Calculated properties

With HSE06 on r2SCAN+rVV10 geometries, we obtain for Y:ZrO2 in the antipolar Pbca phase, 12.5 cation% Y, with compensating V_O on 3.12% of O sites (εxx = εyy = +2% referred to the polar phase's (111) plane, this phase's own lowest-energy orientation, one SQS realization, Zr28Y4O62) (remark: not checked against measurements; the polar phase is strongly distorted; a more distorted form of the stress-free polar phase is lower) a highest filled level relative to the polar Pca21 film's (aligned at the anions) of -0.06 eV and a lowest empty level relative to the polar Pca21 film's (aligned at the anions) of 0.18 eV. Calculations on the gas-phase ligand exchange Ru(acac)2(CO)2 + AlCl3 → Ru(acac)Cl(CO)2 + Al(acac)Cl2 (acac: acetylacetonate) with ωB97X-D3(BJ) (ωB97X-V for some structures) yield a transition-state entropy at 298 K and 1 bar (relative to the separated reactants, singlet path, step 1 of 2) of -186.9 J/(mol K) and a zero-point contribution to the transition-state enthalpy (relative to the separated reactants, singlet path, step 1 of 2) of 0.3 kJ/mol. With r2SCAN on HSE06 geometries, we obtain for Pd on the Si site in 4H-SiC (4H polytype, charge state 0, S = 1, hexagonal Si site, approximately Cs symmetry) (remark: the ground state is unsure) a net spin on all the C atoms of 1.20 electrons, a net spin on all the Pd atoms of 0.59 electrons and a net spin on all the Si atoms of 0.21 electrons. With ωB97M-V//ωB97X-D3(BJ), we obtain for the gas-phase protolysis Ti(N(CH3)2)2Cl2 + N2H4 → Ti(N(CH3)2)(NH2NH)Cl2 + HN(CH3)2 (remark: this method missed its lab check on activation energies) an activation enthalpy at 298 K (from separated reactants, singlet path) of 19.6 kJ/mol. With r2SCAN on r2SCAN+rVV10 geometries, we obtain for a substrate-free HfO2 film 6 cation layers thick, cut parallel to the (-111) plane of the monoclinic P21/c crystal (unpassivated, 44 Å² surface cell containing 2 Y_Hf and 1 oxygen vacancy, dopants mid-slab) (remark: not checked against measurements) a solution energy (taking up bixbyite Y2O3 and giving off monoclinic HfO2) of 0.823 eV per Y and a magnitude of the change on doping in the vacuum-level step of 0.52 eV. Calculations on the etch reaction SrF2(s) + 2 CF3COOH(g) → Sr(CF3COO)2(g) + 2 HF(g) of bulk solid SrF2 (Fm-3m) with RPBE//r2SCAN+rVV10 (remark: only r2SCAN+rVV10 has a lab check's verdict) yield an overall reaction energy per atom removed of 2.48 eV. With hybrid DFT (HSE06), we obtain for the N-for-O substitution in amorphous In-Zn oxide with 5 In to every 1 Zn (mean over 5 sites with 4 In around the defect's anion, Fermi level at the conduction band minimum, against ½N2 and ½O2) (remark: a learned potential made the glass; not checked against measurements, and a related check on crystals missed) a formation energy (charge -1) of 4.45 eV. With r2SCAN+rVV10, we obtain for MoS2, 6 layers, stacking AbA BcB AbA BcB CaC BcB (stacking order: bottom → top, anions: uppercase) (remark: not checked against measurements) an interlayer binding energy (per interface) of 22.18 meV/Å².